DFT results

Q: What does SCAN give for ordered WSe0.5S0.5Te in P1 (remark: doubtful: it includes the strain energy of another functional's geometry)?
A: The E_mix (ref. WSeTe and WSTe, both Pm) is 1.843 meV atom⁻¹.

Q: What does r2SCAN give for SrSnSb2O8 in C2/m (remark: doubtful: two programs disagree under PBEsol)?
A: The calculated lowest direct bandgap is 2.393 eV.

Q: What does r2SCAN give for Ru2PtIn in I4/mmm?
A: The electron-phonon resistivity at 300 K is 27 uOhm cm.

Task: estimate the PBEsol result for cubic BN (+1.5% shear strain between [110] and [001]).
Answer: E(ε) − E(0) 1.875 meV atom⁻¹ and shear component of the stress tensor 6.834 GPa

Task: estimate the DD-PBE0 result for wurtzite AlAs in P63mc (-3.6% uniaxial strain along [0001]).
Answer: calculated band gap 1.9 eV
In experiments on unstrained AlAs (F-43m), the band gap is 2.16 eV (approximate).

Task: estimate the HSE06 result for BaYPd2Ga2 in P-3m1.
Answer: calculated band gap 0.0 eV

Task: estimate the r2SCAN result for AgCu2Bi in Pmmn.
Answer: lowest ω_opt(Γ) (< 0 if imaginary) 34.31 cm^-1

Q: What does HSE06 give for Ta3Pd2 in I4/mmm?
A: The average DOS within approximately ±0.4 eV of the Fermi level is 0.554 states/eV per atom.

Q: What does r2SCAN+rVV10 give for LiMn3S4F2 in P-3m1 (+1% uniaxial strain along [11-20])?
A: The net spin moment is 1.2 μB per atom.

Task: estimate the r2SCAN+D3(BJ) result for Sc3AsS2Se4 in Cm (+1.5% uniaxial strain along [010]).
Answer: first-shell As bond distance (max.) 2.532 Å and average transverse strain -0.345 %

Q: What does r2SCAN give for MgCd2Te3 in P3m1?
A: The unit-cell edge length a is 4.619 Å, the cell parameter along the c axis is 22.57 Å, the mass density is 5.031 g/cc and the mean NN distance is 2.819 Å.

Task: estimate the PBEsol result for Hf3Ru2Ni in P4/mmm (on the lattice of Hf3Ru2Ir).
Answer: average DOS within approximately ±0.2 eV of the Fermi level 0.723 states/eV per atom, Drude ħω_p (rms average over x, y and z) 4.397 eV, ω_p (basal plane) 4.253 eV, bare c-axis plasma frequency ω_p,c 4.673 eV, bulk resistivity × MFP, directional mean 10.81 10⁻¹⁶ Ω m² and ρ_0λ within the basal plane 12.10 10⁻¹⁶ Ω m²

Q: What does HSEsol give for PtTe5 in P2/m (+3.38% shear strain between [010] and [100])?
A: The calculated band gap is 0.0 eV.

Task: estimate the HSE06 result for ordered InZr0.5Ti0.5 in P4mm (remark: without LO-TO splitting).
Answer: highest phonon wavenumber at q = 0 (without LO–TO splitting) 237 cm^-1

Q: What does r2SCAN give for ordered Ta0.5Nb0.5W0.5Mo0.5 in I4/mmm (-1.5% biaxial strain in the (001) plane)?
A: The average volume per atom is 16 Å³/atom.

Task: estimate the PET-OMat-S (machine-learned potential) result for YOs2P2 in I4/mmm.
Answer: average volume per atom 16 Å³/atom

Q: What does MACE-MPA-0 (machine-learned potential) give for LaCuAl2Ga in I4mm (+1.5% biaxial strain in the (001) plane)?
A: The average volume per atom is 20 Å³/atom.

Q: What does rVV10 give for TiSn2Te6 in P-31m (remark: doubtful: it relaxed to a cell whose proportions differ from the given one's by over 8%)?
A: The bulk modulus K is 38 GPa.

Task: estimate the r2SCAN result for NaLaAuBi in F-43m.
Answer: hole eff. mass (directional harmonic avg.) 0.479 m₀

Q: What does PBEsol give for RhZnCu4 in F-43m?
A: The E_f is 0.1 eV per atom.

Task: estimate the LDA result for Rb2KAt3 in P-3m1.
Answer: average volume per atom 47 Å³/atom

Task: estimate the LDA result for LaZrTaO6 in P-31c.
Answer: m_e* 1.81 m₀

Q: What does SevenNet-0 (machine-learned potential) give for ordered W0.5Mo2.5Al in P-4m2?
A: The average volume per atom is 15 Å³/atom.

Q: What does r2SCAN give for Ta2WTiC4 in Cmmm?
A: The E_f is -0.6 eV per atom.